1. WO3 (P21/c, #14), Cd incorporated on the W sublattice (Cd_W): r2SCAN Bader charge on Cd for defect charge state q = +4 1.49 e, Bader charge on Cd for defect charge state q = +3 1.48 e, Bader charge on Cd for defect charge state q = +2 1.49 e, Bader charge on Cd for defect charge state q = +1 1.47 e, Bader charge on Cd for defect charge state q = 0 1.45 e, Bader charge on Cd for defect charge state q = -4 1.46 e
2. 2H-MoSe2 (P63/mmc, #194), Cd incorporated on the Mo sublattice (Cd_Mo): r²SCAN+rVV10 Bader charge on Cd for defect charge state q = +1 0.74 e